Simulation summary

At the r2SCAN+rVV10 level, a neutral B interstitial in NiCu2 [P-3m1] (27-atom cell) shows a density of states within about 0.4 eV of the Fermi level of 0.562 states/eV per atom.

At the DFT (PBEsol) level, BaSrNi$_{2}$Pb$_{6}$ [No. 38] shows a bulk modulus of 54 GPa.

At the r2SCAN meta-GGA level, a Ge-on-Sn substitution (GeSn) in Sc$_{4}$Au$_{3}$Sn [No. 166] (1 in 4) shows a density of states within about 0.4 eV of the Fermi level of 0.672 states/eV per atom.

According to HSE06 hybrid DFT, the (110) surface of Y$_{2}$ScZn [No. 99] (7.3 Å film) (remark: doubtful: it includes the strain energy of another functional's geometry) has a surface energy of 1.08 J/m².

According to r2SCAN+rVV10, a W-on-In substitution (WIn) (site 1 of 2) in In$_{3}$Te$_{4}$ [No. 166] (1 in 12) has a density of states within about 0.4 eV of the Fermi level of 0.393 states/eV per atom.

At the DD-PBE0 level, LiNbO3-type ZnGeO$_{3}$ [No. 161] shows a theoretical widest gap near the Fermi level of 4.220 eV and a theoretical gap between filled and empty levels of 4.220 eV.

According to DFT (PBEsol), the (001) surface of Cr$_{2}$Hf$_{2}$C$_{3}$ [No. 12] (14.5 Å film) has a work function of 4.12 eV.

At the r2SCAN meta-GGA level, a sheet of TiTe$_{2}$ [No. 186] (4 layers) shows a density of states within about 0.2 eV of the Fermi level of 0.416 states/eV per atom.